a monolayer of NbOBr2 isostructural with NbOI2 (at +4% strain along the metal-oxygen chain axis with the other axis held, relaxed from a polar start) was studied in HSE06 on r2SCAN+rVV10 geometries (remark: not checked against measurements), where its in-plane 2D polarization equals 221 pC/m and its effective charge of a metal atom over its polar displacement equals 8.2 e.

Within r2SCAN+rVV10, a monolayer of GeS isostructural with SnS (biaxial strain ε = -4%, relaxation started from a polar configuration) (remark: not checked against measurements; the polarization's branch is taken from another method) is found to have an in-plane 2D polarization of 572 pC/m and an effective charge of a metal atom over its polar displacement of 4.6 e.